HSE06+D3 gives 2H-chromium disulfide (applied [11-20]–[0001] shear of +5.4%) a calculated band-gap energy of 1.3 eV.

r²SCAN gives RbKAuAs (P21/m) a ΔEf of -0.6 eV per atom.

HSE06 gives ZnSnSSe (R-3m) a ΔEf of -0.4 eV per atom.

optB86b-vdW predicts that C54 titanium digermanide (Fddd) ((001) in-plane biaxial strain of -0.5%) has a calculated band-gap energy of 0.0 eV. Experimentally, unstrained TiGe2 (Fddd) has a band gap of 0 eV (metallic, no gap).

PET-OMAD-S (machine-learned potential) predicts that Zn₂Pt₂ZrSr (P-3m1) has a lowest optical phonon frequency at Γ (imaginary shown as negative) of 69.44 1/cm.

AK13 predicts that ZnBa₄O₅ (I4) (remark: doubtful) has a CBM effective mass of 0.76 m_e.

SevenNet-l3i5 (machine-learned potential) predicts that Al₂In₃NP₄ (Imm2) has an arithmetic mean of the Voigt and Reuss shear moduli of 33.59 GPa, a Young's modulus E in the Hill approximation of 86.51 GPa, a Poisson's ratio (Hill) of 0.288, an empirical Vickers hardness estimate of 5.073 GPa, a longitudinal acoustic velocity (polycrystalline average) of 5.209 km s⁻¹ and a transverse acoustic velocity vT in polycrystalline form of 2.845 km s⁻¹.

HSE06 predicts that Cd₃BeSeTe₃ (P3m1) has a calculated lowest direct band-gap energy E_dir of 1.434 eV.